Simulation summary

PET-OMAD-S (machine-learned potential) predicts that Y2ZrScP2 in Immm (-1.6% biaxial strain in the (001) plane) has a lowest optical phonon at the zone centre (negative if imaginary) of 129.1 cm⁻¹. DFT-HSE06 predicts that NbOsSb in F-43m has a lowest optical phonon at the zone centre (negative if imaginary) of 196.2 cm⁻¹. PET-OMat-S (machine-learned potential) predicts that cubic iron nickel silicide (Fe2NiSi) in F-43m has a lowest optical phonon at the zone centre (negative if imaginary) of 217.0 cm⁻¹. DFT-r2SCAN predicts that tetragonal intermetallic TiIrRhPb in I-4m2 has a lowest optical phonon at the zone centre (negative if imaginary) of 112.6 cm⁻¹.